{"compound": "GeSSe", "space_group": "P3m1", "system": "sheet, 2 layers", "method": "PBE+D3(BJ)", "remark": "doubtful", "work function Φ [eV]": 5.99}